trigonal Ti6O (0001) grown on c-BN (111)B by r²SCAN+rVV10 (remark: this method failed a lab check: work of separation) → work per unit area to separate the interface into two free surfaces 4.57 J/m^2